{"compound": "a single Ru adatom on Co(0001) with Sn in a quarter of its top layer", "method": "RPBE", "remark": "the added element's arrangement is assumed", "minimum adatom–Co distance in the ground-state adsorption geometry [Å]": 2.41, "adatom z coordinate at its ground-state site, with the clean surface's topmost atom at z = 0 [Å]": 0.98, "Bader charge q in the most favorable site [e]": -0.24, "abs(μ_spin) on the adatom (Hirshfeld, lowest site) [μB]": 1.73}